Relaxed structures from a DFT study of the reaction Al(CH3)3(g) + NH2* → NH(Al(CH3)2)* + CH4(g) (exchange with a surface group; the two bonds swap partners) at a surface In atom on otherwise clean InN(10-10)

They can include metastable forms and reference structures, such as a clean host or a free molecule. Learned potentials proposed many of the starting structures, and made any amorphous part.

A slab (AlC3H28In48N49), relaxed in r2SCAN+rVV10 with the first 48 atoms held:
129
Lattice="14.1508 0 0 0 11.4112 0 0 0 27.5" pbc="T T F"
H 0 5.147 6
H 3.538 5.147 6
H 7.075 5.147 6
H 10.613 5.147 6
H 0 10.852 6
H 3.538 10.852 6
H 7.075 10.852 6
H 10.613 10.852 6
H 0 2.487 6.701
H 3.538 2.487 6.701
H 7.075 2.487 6.701
H 10.613 2.487 6.701
H 0 8.193 6.701
H 3.538 8.193 6.701
H 7.075 8.193 6.701
H 10.613 8.193 6.701
In 0 0 7.658
In 3.538 0 7.658
In 7.075 0 7.658
In 10.613 0 7.658
N 0 2.165 7.658
N 3.538 2.165 7.658
N 7.075 2.165 7.658
N 10.613 2.165 7.658
In 0 5.706 7.658
In 3.538 5.706 7.658
In 7.075 5.706 7.658
In 10.613 5.706 7.658
N 0 7.87 7.658
N 3.538 7.87 7.658
N 7.075 7.87 7.658
N 10.613 7.87 7.658
In 1.769 2.853 8.68
In 5.307 2.853 8.68
In 8.844 2.853 8.68
In 12.382 2.853 8.68
N 1.769 5.018 8.68
N 5.307 5.018 8.68
N 8.844 5.018 8.68
N 12.382 5.018 8.68
In 1.769 8.558 8.68
In 5.307 8.558 8.68
In 8.844 8.558 8.68
In 12.382 8.558 8.68
N 1.769 10.723 8.68
N 5.307 10.723 8.68
N 8.844 10.723 8.68
N 12.382 10.723 8.68
N 1.751 2.125 10.676
N 5.326 2.125 10.681
N 8.831 2.147 10.729
N 12.403 2.146 10.729
In 8.851 5.648 10.739
In 1.754 5.666 10.717
In 5.316 5.676 10.714
In 12.393 5.651 10.744
N 1.759 7.834 10.697
N 5.296 7.846 10.712
N 8.834 7.831 10.708
N 12.391 7.834 10.702
In 1.76 11.364 10.726
In 5.307 11.359 10.731
In 8.847 11.371 10.737
In 12.386 11.371 10.74
In 3.534 2.835 11.634
In 10.621 2.846 11.713
N 3.54 5 11.726
In 3.508 8.544 11.722
In 10.617 8.546 11.691
In 0.011 8.577 11.713
In 7.067 8.559 11.702
N 3.534 10.681 11.719
In 0.042 2.808 11.772
In 7.042 2.83 11.75
N 0.02 4.968 11.776
N 7.063 4.991 11.767
N 10.618 5.003 11.781
N 0.001 10.735 11.782
N 7.077 10.713 11.77
N 10.613 10.704 11.766
N 3.498 2.11 13.595
N 0.002 7.812 13.735
N 10.625 2.126 13.808
In 3.539 5.679 13.753
In 7.12 5.66 13.832
In 14.141 5.665 13.838
N 3.525 7.819 13.803
N 7.042 7.819 13.803
N 10.603 7.816 13.781
In 3.466 11.361 13.801
N 0.106 2.149 13.903
N 7.006 2.148 13.866
In 10.629 5.659 13.903
In 0.052 11.365 13.923
In 7.073 11.391 13.879
In 10.626 11.372 13.884
In 8.835 8.71 14.536
In 12.398 8.7 14.513
In 5.273 8.766 14.54
In 8.831 2.982 14.566
In 12.424 2.977 14.583
N 5.306 4.895 14.719
In 5.146 2.739 14.781
In 1.927 2.902 14.818
N 8.843 5.013 14.838
N 12.406 5.01 14.839
In 1.739 8.566 14.803
N 1.793 10.648 14.834
N 8.842 10.731 14.813
N 12.396 10.721 14.815
N 5.269 10.792 14.791
N 1.813 5.063 14.867
H 5.263 5.243 15.677
N 3.564 2.506 16.372
Al 1.886 5.79 16.604
H 3.528 1.54 16.697
H 4.269 6.931 16.66
H 14.005 7.271 16.737
C 0.853 7.712 16.846
H 0.683 8.799 16.886
H 3.586 3.086 17.207
C 3.7 6.241 17.299
H 13.883 4.644 17.385
H 4.355 5.386 17.505
C 0.751 4.692 17.788
H 1.107 3.657 17.874
H 1.197 7.529 17.872
H 3.582 6.758 18.259
H 0.672 5.071 18.812

A slab (AlC2H24In48N49), relaxed in r2SCAN+rVV10 with the first 48 atoms held:
124
Lattice="14.1508 0 0 0 11.4112 0 0 0 27.5" pbc="T T F"
H 0 5.147 6
H 3.538 5.147 6
H 7.075 5.147 6
H 10.613 5.147 6
H 0 10.852 6
H 3.538 10.852 6
H 7.075 10.852 6
H 10.613 10.852 6
H 0 2.487 6.701
H 3.538 2.487 6.701
H 7.075 2.487 6.701
H 10.613 2.487 6.701
H 0 8.193 6.701
H 3.538 8.193 6.701
H 7.075 8.193 6.701
H 10.613 8.193 6.701
In 0 0 7.658
In 3.538 0 7.658
In 7.075 0 7.658
In 10.613 0 7.658
N 0 2.165 7.658
N 3.538 2.165 7.658
N 7.075 2.165 7.658
N 10.613 2.165 7.658
In 0 5.706 7.658
In 3.538 5.706 7.658
In 7.075 5.706 7.658
In 10.613 5.706 7.658
N 0 7.87 7.658
N 3.538 7.87 7.658
N 7.075 7.87 7.658
N 10.613 7.87 7.658
In 1.769 2.853 8.68
In 5.307 2.853 8.68
In 8.844 2.853 8.68
In 12.382 2.853 8.68
N 1.769 5.018 8.68
N 5.307 5.018 8.68
N 8.844 5.018 8.68
N 12.382 5.018 8.68
In 1.769 8.558 8.68
In 5.307 8.558 8.68
In 8.844 8.558 8.68
In 12.382 8.558 8.68
N 1.769 10.723 8.68
N 5.307 10.723 8.68
N 8.844 10.723 8.68
N 12.382 10.723 8.68
N 1.743 2.127 10.681
N 5.328 2.127 10.676
N 12.39 2.145 10.725
N 8.814 2.153 10.738
In 8.852 5.647 10.737
In 1.749 5.657 10.72
In 5.328 5.669 10.714
N 1.757 7.829 10.698
N 5.325 7.84 10.702
N 8.84 7.833 10.708
N 12.386 7.827 10.707
In 1.758 11.364 10.73
In 5.311 11.368 10.728
In 8.841 11.38 10.74
In 12.38 11.371 10.738
In 12.396 5.643 10.753
In 3.54 2.837 11.632
In 10.606 2.845 11.719
N 3.546 5 11.706
In 0 8.543 11.713
In 3.536 8.541 11.668
In 10.615 8.55 11.699
In 7.081 8.58 11.703
N 3.537 10.675 11.712
In 0.023 2.836 11.753
In 7.023 2.823 11.787
N 0.02 4.996 11.81
N 7.071 4.984 11.762
N 10.617 5.002 11.779
N 7.074 10.734 11.789
N 10.609 10.708 11.767
N 14.145 10.699 11.768
N 3.562 2.085 13.58
In 3.498 5.67 13.738
N 3.534 7.817 13.75
N 0.035 2.123 13.847
N 10.598 2.13 13.815
In 7.144 5.671 13.817
N 0.027 7.795 13.805
N 7.073 7.825 13.786
N 10.608 7.817 13.787
In 3.549 11.373 13.795
In 7.05 0.008 13.914
N 6.936 2.179 13.929
In 0.044 5.627 13.931
In 10.63 5.656 13.9
In 10.611 11.379 13.885
In 14.139 11.371 13.881
In 5.295 8.714 14.538
In 8.843 8.728 14.544
In 12.392 8.684 14.546
In 8.796 2.979 14.585
In 12.394 2.986 14.591
In 1.786 8.729 14.552
In 1.891 2.736 14.732
N 5.315 5.002 14.691
N 1.84 4.926 14.828
N 8.851 5.012 14.836
N 12.402 5.014 14.839
N 5.28 10.728 14.82
N 8.832 10.748 14.82
N 12.376 10.706 14.816
N 1.786 10.753 14.79
In 5.066 2.86 14.889
H 5.262 5.341 15.652
N 3.393 3.104 16.348
H 4.096 6.858 16.473
Al 2.422 4.778 16.653
H 3.399 2.46 17.138
C 3.43 6.409 17.223
H 0.4 3.373 17.534
H 2.707 7.193 17.491
C 0.891 4.314 17.819
H 0.112 5.083 17.778
H 4.036 6.25 18.122
H 1.174 4.199 18.871
